Simulation summary

DD-PBE0 on r2SCAN geometries predicts that a single interstitial Cu atom in a-ZnSnO$_3$ (ensemble mean over amorphous models, lowest-energy site in each) (remark: not checked against measurements; a learned potential made the glass) has a transition level ε(2+/+) measured from the VBM of 2.32 eV. r2SCAN+rVV10 predicts that coplanar C_S–V_S defect pair in 2D 2H-MoS$_2$ (free-standing monolayer) (remark: such values missed their lab check) has a transition level ε(−/2−) measured from the VBM of 2.18 eV, a transition level ε(−/2−) measured down from the CBM of -0.41 eV and a CTL (-1/-2) w.r.t. vacuum of -3.98 eV. r2SCAN with HSE06 band edges gives rhodium incorporated on the silicon sublattice in α-trisilicon tetranitride (at the 6c position, 4 × N at ⟨d⟩ = 1.74 Å) (remark: less sure for a partly filled d or f shell; the host's gap may be too narrow) a transition level ε(+/0) measured from the VBM of 1.82 eV, a transition level ε(+/0) measured down from the CBM of 4.31 eV, a transition level ε(0/−) measured from the VBM of 2.89 eV, a transition level ε(0/−) measured down from the CBM of 3.25 eV, a transition level ε(−/2−) measured from the VBM of 4.12 eV and a transition level ε(−/2−) measured down from the CBM of 2.01 eV. HSE06 predicts that a missing oxygen atom in hafnium(IV) silicate (No. 141) (total spin moment of 0 μB in the 0 charge state and 1 μB in the -1 charge state) (remark: one charge is never the lowest (negative U)) has a transition level ε(0/−) measured from the VBM of 6.41 eV and a transition level ε(0/−) measured down from the CBM of 0.83 eV. HSE06 predicts that chromium incorporated on the gallium sublattice in IGZO (No. 160) (remark: less sure for a partly filled d or f shell; a charge may not be stable; the host's gap may be too narrow; this method missed its lab check) has a transition level ε(2+/+) measured from the VBM of 0.17 eV and a transition level ε(2+/+) measured down from the CBM of 2.86 eV. r2SCAN+rVV10+SOC gives S-site O in free-standing 1T-HfS$_2$ single layer (remark: such values missed their lab check) a transition level ε(2+/0) measured from the VBM of -0.86 eV, a transition level ε(2+/0) measured down from the CBM of 2.43 eV and a CTL (+2/0) w.r.t. vacuum of -7.50 eV. r2SCAN+rVV10+SOC predicts that free-standing 2H-MoTe$_2$ monolayer with an Te interstitial inside the layer (remark: the same atoms are lower as another defect; such values missed their lab check) has a transition level ε(+/0) measured from the VBM of 0.21 eV, a transition level ε(+/0) measured down from the CBM of 0.83 eV, a CTL (+1/0) w.r.t. vacuum of -4.74 eV, a transition level ε(0/−) measured from the VBM of 1.01 eV, a transition level ε(0/−) measured down from the CBM of 0.02 eV and a CTL (0/-1) w.r.t. vacuum of -3.93 eV. r2SCAN with HSE06 band edges predicts that tungsten incorporated on the dysprosium sublattice in dysprosium sesquioxide (No. 206) (lattice site of multiplicity 8 and Wyckoff letter a, bonded to 6 O, bond lengths averaging 2.28 Å) (remark: spin-orbit coupling matters here, and is left out; less sure for a partly filled d or f shell; the host's gap may be too narrow) has a transition level ε(3+/2+) measured from the VBM of 2.74 eV, a transition level ε(3+/2+) measured down from the CBM of 2.71 eV, a transition level ε(2+/+) measured from the VBM of 3.53 eV, a transition level ε(2+/+) measured down from the CBM of 1.92 eV, a transition level ε(+/0) measured from the VBM of 4.02 eV and a transition level ε(+/0) measured down from the CBM of 1.43 eV. r2SCAN predicts that phosphorus incorporated on the silicon sublattice neighboring a missing oxygen atom in alpha-quartz silicon(IV) oxide (total spin moment of 0 μB in the +3 charge state and 1 μB in the +2 charge state, with a metastable structure in the +2 charge state) (remark: it has rearranged away from the named sites; the pair isn't bound at some charges; an unsure charge correction; this method missed its lab check) has a transition level ε(3+/2+) measured from the VBM of 2.25 eV and a transition level ε(3+/2+) measured down from the CBM of 4.36 eV. r2SCAN predicts that hydrogen in an interstitial position neighboring a nitrogen self-interstitial in wurtzite gallium mononitride (No. 186) (energetically preferred configuration in each charge state) (remark: the pair may not be bound; one charge would lose its carrier to a band; not checked against measurements) has a transition level ε(2+/+) measured from the VBM of -0.42 eV, a pressure coefficient of the (+2/+1) transition level relative to the valence band maximum of -10 meV/GPa and a pressure coefficient of the (+2/+1) transition level relative to the conduction band, as depth below the CBM of 46 meV/GPa. r2SCAN+rVV10 predicts that the W interstitial embedded within the layer of free-standing single-layer Janus 2H-WSSe (remark: the same atoms are lower as another defect; such values missed their lab check) has a transition level ε(+/0) measured from the VBM of 0.01 eV, a transition level ε(+/0) measured down from the CBM of 1.84 eV and a CTL (+1/0) w.r.t. vacuum of -5.65 eV. HSE06 gives fluorine in an interstitial position in zinc blende SiGe (ordered alloy, ground-state structure in each charge state) (remark: the same atoms are lower as another defect; not checked against measurements) a transition level ε(+/−) measured from the VBM of 0.39 eV, a pressure coefficient of the (+1/-1) transition level relative to the valence band maximum of -32 meV/GPa and a pressure coefficient of the (+1/-1) transition level relative to the conduction band, as depth below the CBM of 14 meV/GPa.